Calculated properties

We ran ωB97M-V//ωB97X-D3(BJ) on the reaction Ir(NH2)3(g) + e⁻ → Ir(NH2)2(g) + NH2⁻(g) (remark: not checked against measurements; includes a large, rough spin-orbit shift) and found that its 0 K thermochemical threshold energy is 2.65 eV. We ran r2SCAN-D4//ωB97X-D3(BJ) on the process RuHF(g) + e⁻ → RuH(g) + F⁺(g) + 2e⁻ (remark: not checked against measurements; a ground state's spin is unsure) and found that its 0 K thermochemical threshold energy is 22.06 eV. We ran B2GP-PLYP-D3(BJ)//ωB97X-D3(BJ) on the process MoHCl3(g) + e⁻ → MoCl3(g) + H⁺(g) + 2e⁻ (remark: not checked against measurements) and found that its 0 K thermochemical threshold energy is 15.95 eV. We ran B2GP-PLYP-D3(BJ)//ωB97X-D3(BJ) on the gas-phase ion-pair formation e⁻ + Mg(NHMe)2 → Mg(NHMe)⁻ + NHMe⁺ (rearranged) + e⁻ (remark: not checked against measurements) and found that its 0 K thermochemical threshold energy is 8.11 eV. We ran B2GP-PLYP-D3(BJ)//ωB97X-D3(BJ) on the gas-phase dissociative ionization e⁻ + Si(SiH3)F3 → Si(SiH3)F2⁺ + F + 2 e⁻ (remark: not checked against measurements) and found that its 0 K thermochemical threshold energy is 14.20 eV. When the gas-phase dissociative electron attachment e⁻ + RuMeCl3 → RuMeCl2⁻ + Cl is calculated with B2GP-PLYP-D3(BJ)//ωB97X-D3(BJ) (remark: not checked against measurements; a ground state's spin is unsure), the 0 K thermochemical threshold energy is 0.20 eV. We ran ωB97M-V//ωB97X-D3(BJ) on the gas-phase dissociative electron attachment e⁻ + InMe(NMe2) → InMe⁻ + NMe2 (remark: not checked against measurements) and found that its 0 K thermochemical threshold energy is 0.92 eV. When the gas-phase dissociative electron attachment e⁻ + triazole → C2H2N3⁻ (SMILES C1=NC=N[N]1) + H (parent molecule: 1,2,4-triazole) is calculated with B2GP-PLYP-D3(BJ)//ωB97X-D3(BJ) (remark: not checked against measurements), the 0 K thermochemical threshold energy is 1.23 eV.